Formula; Symmetry; Method; Highest zone-centre vibration of the computed cell [cm⁻¹]; Energy of mixing from InGaSb2 and AlGaSb2 in the P3m1 structure [meV/atom]
Al2InGa3Sb6; P31m; DFT (PBEsol); 310.4; -2.964